Computed values

With DFT-r2SCAN, we obtain for AuGe13Si17P [P1] an electric field gradient Vzz at P of -5.45 ×10²¹ V/m² and a η of the EFG at P of 0.24.
Calculations on YMgZn₄ [P6/mmm] with DFT-r2SCAN yield an electric field gradient Vzz at Y of -2.73 ×10²¹ V/m², a η of the EFG at Y of 0.00, an electric field gradient Vzz at Mg of -0.48 ×10²¹ V/m², a η of the EFG at Mg of 0.00, a magnitude of e²qQ/h at the Mg site of 2.33 MHz and a frequency of the uppermost Mg NQR line of 0.698 MHz.
Calculations on YInO3 [R-3c] with DFT-r2SCAN yield an electric field gradient Vzz at Y of 19.4 ×10²¹ V/m², a η of the EFG at Y of 0.00, an electric field gradient Vzz at In of 3.91 ×10²¹ V/m², a η of the EFG at In of 0.00, a magnitude of e²qQ/h at the In site of 72.9 MHz and a frequency of the uppermost In NQR line of 12.2 MHz.
Calculations on ZrTi₇Co₅ [Imm2] with DFT-r2SCAN yield an electric field gradient Vzz at Zr of -2.33 ×10²¹ V/m², a η of the EFG at Zr of 0.04, a magnitude of e²qQ/h at the Zr site of 9.93 MHz and a frequency of the uppermost Zr NQR line of 2.98 MHz.
With DFT-r2SCAN, we obtain for FrAg(NO3)2 [C2/m] an electric field gradient Vzz at Fr of -11.2 ×10²¹ V/m², a η of the EFG at Fr of 0.70, an electric field gradient Vzz at Ag of 8.28 ×10²¹ V/m² and a η of the EFG at Ag of 0.97.
With DFT-r2SCAN, we obtain for Y₂NbPt₉ [P4/mmm] an electric field gradient Vzz at Y of 0.75 ×10²¹ V/m², a η of the EFG at Y of 0.00, an electric field gradient Vzz at Nb of -2.18 ×10²¹ V/m², a η of the EFG at Nb of 0.00, a magnitude of e²qQ/h at the Nb site of 16.9 MHz and a frequency of the uppermost Nb NQR line of 2.81 MHz.
With DFT-r2SCAN, we obtain for Er₃CuSiS₇ [P6₃] an electric field gradient Vzz at Cu of 9.48 ×10²¹ V/m², a η of the EFG at Cu of 0.00, a magnitude of e²qQ/h at the Cu site of 50.5 MHz, a frequency of the uppermost Cu NQR line of 25.2 MHz, an electric field gradient Vzz at Si of -0.85 ×10²¹ V/m² and a η of the EFG at Si of 0.00.
Calculations on Ca6SbSe4 [Cmcm] with r²SCAN+rVV10 yield an electric field gradient Vzz at Sb of -13.9 ×10²¹ V/m², a η of the EFG at Sb of 0.77, a magnitude of e²qQ/h at the Sb site of 182 MHz and a frequency of the uppermost Sb NQR line of 50.1 MHz.
With DFT-r2SCAN, we obtain for Ba₄VN₄ [P-1] an electric field gradient Vzz at V of -1.41 ×10²¹ V/m², a η of the EFG at V of 0.41, a magnitude of e²qQ/h at the V site of 1.78 MHz and a frequency of the uppermost V NQR line of 0.374 MHz.
Calculations on CdH₂Se₂O₈ [P2₁/c] with DFT-r2SCAN yield an electric field gradient Vzz at Cd of -2.23 ×10²¹ V/m² and a η of the EFG at Cd of 0.87.
With DFT-r2SCAN, we obtain for Pd4GaSi [Pnma] an electric field gradient Vzz at Ga of 5.92 ×10²¹ V/m², a η of the EFG at Ga of 0.66, a magnitude of e²qQ/h at the Ga site of 24.5 MHz, a frequency of the uppermost Ga NQR line of 13.1 MHz, an electric field gradient Vzz at Si of 1.02 ×10²¹ V/m² and a η of the EFG at Si of 0.45.
Calculations on Li₄MnPtO₆ [C2] with r²SCAN+U yield an electric field gradient Vzz at Mn of -0.56 ×10²¹ V/m², a η of the EFG at Mn of 0.96, a magnitude of e²qQ/h at the Mn site of 4.43 MHz and a frequency of the uppermost Mn NQR line of 1.18 MHz.